Simulation summary

compound  space group  case  functional  result
Fe3Co2Ni7  Pmm2, No. 25  (001) plane strained biaxially by +3.6%  PBEsol  a-axis length 3.604 angstrom; unit-cell edge length b 3.617 angstrom; unit-cell edge length c 10.01 angstrom; density ρ 8.858 g/cc; mean nearest-neighbour distance 2.447 angstrom; minimum first-shell distance around Fe 2.433 angstrom
Ba3SiS  P3m1, No. 156  under an applied pressure of 2 GPa  PBEsol  a-axis length 4.912 angstrom; density ρ 4.710 g/cc; mean nearest-neighbour distance 3.151 angstrom